First-principles data

According to DFT (r2SCAN), an In atom (bonded to 6 O; 2.82 Å from the defect) at interstitial H (charge +1; as a hydroxyl; nearest metals Ga at 2.3 Å, In at 2.8 Å, Ga at 3.0 Å, Zn at 3.1 Å and Ga at 3.2 Å) in a-InGaZnO (In:Ga:Zn = 1:4:1) (remark: such values missed their lab check, which had only other elements; a learned potential made the glass; includes a lasting rearrangement of the glass) has a ¹¹⁵In C_Q of 281 MHz and an EFG asymmetry parameter η of 0.63.
According to optB88-vdW//rev-vdW-DF2, adsorbed NH2NH on Ru(10-15) with preadsorbed C2H5 at 5.9 per nm² (simulation cell of 1.35 nm² in the surface plane) (remark: the same calculation in rev-vdW-DF2 missed its lab check on clean surfaces; the layer rearranges into a higher form than its reference, and a lower one may exist; the layer has a lower arrangement that the search missed; the search may have missed a lower arrangement of the layer) has an energy of formation from NH3(g) and H2(g) of 1.02 eV and a shift in adsorption energy vs. the clean surface (positive if weaker) of 1.04 eV.
At the RPBE level, a pair made of S-site C and S-site C in 2H-tungsten disulphide (2H polytype, at the measured lattice, charge 0, D3h symmetry, local vibrational mode: the 2nd highest of 5, shared by the defect's C and C) shows an ω_harm of 675 cm-1.
At the DD-PBE0 on HSE06 geometries level, a pair made of Zr-site La and Hf-site Ti in HfZrO4 (HZO) in Pc (polar orthorhombic phase, Hf and Zr in alternate (001) planes, charge 0, spin 1/2, about C1 symmetry, nucleus: O with 2 Zr at 2.04 to 2.17 Å and 1 Hf at 2.13 Å, 2.71 Å from the atom with the most spin) (remark: a lower, rearranged state exists) shows a ¹⁷O isotropic hyperfine coupling constant of -2.04 MHz, an anisotropic ¹⁷O hyperfine coupling constant b (A∥ = a + 2b) of -3.50 MHz, a ¹⁷O NQCC of 1.48 MHz and a spin-up minus spin-down electron count in the atom's Voronoi cell of 0.019 electrons.
At the PBEsol on r2SCAN geometries level, vacancy-assisted Pt migration in HfC (hafnium monocarbide) in Fm-3m (replacing carbon, with a carbon-site vacancy as its partner) (remark: not checked against measurements; activation energies built on it missed their lab check) shows an activation energy for migration in three dimensions of 3.89 eV and a highest saddle-point energy for solute jumps, relative to the most stable solute–vacancy pair of 2.06 eV.
At the r2SCAN+rVV10 level, an isolated slab with 6 metal-atom layers built from bulk P21/c ZrO2 in the (001) orientation ((2×1) surface supercell, unpassivated, 1 Be_Zr + 1 V_O per 54 Å², dopants in the top cation layer) (remark: not checked against measurements) shows a mean change on doping in the bond vectors of cation layer 1, counted from the face near the dopants of 0.50 Å, a mean change on doping in the bond vectors of cation layer 2, counted from the face near the dopants of 0.10 Å, a mean change on doping in the bond vectors of cation layer 3, counted from the face near the dopants of 0.03 Å, a mean change on doping in the bond vectors of cation layer 4, counted from the face near the dopants of 0.01 Å, a mean change on doping in the bond vectors of cation layer 5, counted from the face near the dopants of 0.01 Å and a mean change on doping in the bond vectors of cation layer 6, counted from the face near the dopants of 0.00 Å.
According to LC-ωPBE-D3(BJ)/SMD//B3LYP-D4, Si–N bond cleavage by H3PO4 together with H3O⁺ in the silicon nitride cluster model Si(OH)F2-NHSiH3 in aqueous solution (reactants plus 3 explicit H2O, preformed etchant complex conc. 1 M, associative mechanism, alt. to lowest path found) (remark: this method missed its lab check; rough, as a constrained structure stands in for a saddle; ωB97M-V's Si-N barriers are far below those from measured etch rates) has an overall free-energy barrier ΔG‡ (25 °C, largest climb from the reactants or any earlier minimum) of 53.7 kJ mol⁻¹.
At the RPBE//rev-vdW-DF2 level, the elementary step Ni(CO)4* ⟶ Ni(CO)3* + CO* on NiSi2(111) (Si termination) precovered with 5.2 CH3/nm² (simulation cell of 1.15 nm² in the surface plane) (remark: the reactant is unbound in this method, so this means little) shows an activation energy from the adsorbed reactant of 1.55 eV.
According to RPBE//r2SCAN+rVV10, the reaction O-Sn(OMe)3* + H2O → O-Sn(OH)(OMe)2* + MeOH (co-reactant's ligand exchange; following O-H* + Sn(OMe)4 → O-Sn(OMe)3* + MeOH; the grafted Sn is bonded to two O of the surface) on hydroxylated bixbyite In2O3(111), OH_br density = 3.4 nm⁻² (br = bridging) (1.78 nm² slab cell) (remark: r2SCAN+rVV10 missed its lab check on barriers; the barrier may be largely the molecule's release from another site) has an activation barrier from the adsorbed state of 0.75 eV, a transition-state energy relative to the separated reactants of 0.10 eV, a barrier for the back reaction of the adsorbed products of 0.08 eV and a ΔE‡_overall, largest rise from any state to a subsequent one, desorption step included of 0.75 eV.
According to HSE06 on r2SCAN geometries, an O atom (neighbours Ga at 1.88 Å (which has 4 O), Ga at 1.97 Å (2 O), In at 2.12 Å (5 O), Zn at 2.31 Å (4 O); 2.64 Å from the defect) at an O vacancy holding one H (charge 0; as H on metal; the missing O was bonded to 1 In, 1 Ga and 1 Zn; nearest metals Ga at 2.1 Å, Zn at 2.2 Å, In at 2.5 Å, Zn at 3.0 Å and Zn at 3.5 Å) in a-InGaZnO (In:Ga:Zn = 4:2:3) (remark: not checked against measurements; a learned potential made the glass; it may ionize in a larger cell; this form is never the stable one in HSE06) has a ¹⁷O isotropic hfcc of -36.8 MHz, a ¹⁷O hyperfine coupling Axx (smallest-magnitude principal value) of -27.2 MHz, an intermediate-magnitude ¹⁷O A-tensor principal component of -27.6 MHz and a ¹⁷O HFC tensor principal value of greatest magnitude of -55.7 MHz.
At the HSEsol level, a pair made of Zr-site La and Si-site P in zircon (ZrSiO4) (lowest formation energy configuration for each q) (remark: the supercell may bias an open shell's anisotropy; not checked against measurements) shows a change in formation energy per unit tensile biaxial strain in the (001) plane for charge state +1 with the Fermi level at the valence band maximum of -312 meV/%, a lowest slope of formation energy vs. tensile strain among defect orientations, uniaxial stress along [100], charge +1, Fermi level at the valence band maximum of -165 meV/% and a formation energy change per unit tensile strain under [100] uniaxial stress, highest value over orientations, q = +1, EF at the valence band maximum of -130 meV/%.
According to RPBE//r2SCAN+rVV10, the reaction O-Sc(C5H5)2* + O3 → O-Sc(C5H5)(C5H5O3)* (oxidant's insertion; following O-H* + ScCp3 → O-Sc(C5H5)2* + CpH; the grafted Sc is bonded to one O and one OH of the surface) on α-cristobalite SiO2(101) surface with a single-silanol density of 4.9 nm⁻² (1.63 nm² slab cell) (remark: not checked against measurements) has an E_ads before reaction (negative = bound) of -0.23 eV, an E_rxn (product vs. separated reactants) of -0.62 eV and a reaction energy ΔE, separated reactants → product, at the most favorable site found of -0.73 eV.
At the ωB97X-D3(BJ) level, the gas-phase oxidative-addition pathway from CoCl2 + HI to CoHCl2I (remark: spin-contaminated; a species has a lower, rearranged form) shows a reaction entropy ΔSr (298 K, 1 bar) of -111.0 J/(mol K) and a reaction zero-point energy change ΔE_ZPE of 3.1 kJ mol⁻¹.
According to LAK on r2SCAN geometries, an O atom (bonded to 2 In, 1 Ga and 1 Zn; 2.79 Å from the defect) at an O vacancy with one H 3.7 Å away (charge -1; as H on metal; the missing O was bonded to 4 In; the metals nearest to the vacant site are Ga at 1.7 Å, In at 1.7 Å, In at 1.8 Å, In at 3.2 Å and Zn at 3.6 Å) in a-InGaZnO (In:Ga:Zn = 4:1:1) (remark: such values missed their lab check; a learned potential made the glass; it may ionize in a larger cell; metals trap two of the electrons, and in HSE06 such forms are almost never as stable as charge +1) has a NQCC C_Q for ¹⁷O of -1.40 MHz.
At the hybrid DFT (HSE06) level, the Au interstitial in alpha-aluminium oxide in R-3c (lowest formation energy configuration for each q) (remark: not checked against measurements) shows a ΔV_rel (q = +1, EF = EV) of 24.1 Å³, a relaxation volume in charge state +1 with the Fermi level at the conduction band minimum of 32.3 Å³, a change in formation energy per unit tensile biaxial strain in the (001) plane for charge state +1 with the Fermi level at the valence band maximum of -379 meV/%, a lowest slope of formation energy vs. tensile strain among defect orientations, uniaxial stress along [100], charge +1, Fermi level at the valence band maximum of -161 meV/% and a formation energy change per unit tensile strain under [100] uniaxial stress, highest value over orientations, q = +1, EF at the valence band maximum of -117 meV/%.
According to ωB97M-V/SMD//B3LYP-D4, the aqueous cleavage of the Si-O bond of Si(OSiH3)(OH)2-OSiH3 (a cluster model of SiO2) by acid hydrolysis with H3O⁺ (6 further explicit waters, etchant at 1 mol/L, associative path) (remark: this method missed its lab check; probably too high, as the hydronium must stay beside the bond) has a relative Gibbs energy of the pre-reactive complex (25 °C, separated reactants as zero) of 19.6 kJ mol⁻¹, a Gibbs free energy at 25 °C of adduct intermediate Int1 referenced to the infinitely separated reactants of 70.3 kJ mol⁻¹, a relative free energy of the second transition structure (H transfer) at 25 °C, with the sum of the isolated reactants set to zero of 78.6 kJ mol⁻¹, a ΔG(separated reactants → adduct Int2) at 25 °C of 77.2 kJ mol⁻¹ and a Gibbs free energy of the product complex relative to the separated reactants at 25 °C of 37.2 kJ mol⁻¹.